Computed values

Ag₂Te₂Se (C2/m) / HISS (remark: doubtful: the cell may not be fully relaxed; without LO-TO splitting) / ω_max(Γ): 218 cm^-1
Pd₄Si (Cmmm) / HSE06 (remark: without LO-TO splitting) / ω_max(Γ): 361 cm^-1
PdAl₂ (Fm-3m) / r2SCAN (remark: without LO-TO splitting) / ω_max(Γ): 281 cm^-1
BeZn₅SSe₅ (Pm) / MACE-MPA-0+D3(BJ) (machine-learned potential) (remark: without LO-TO splitting) / ω_max(Γ): 484 cm^-1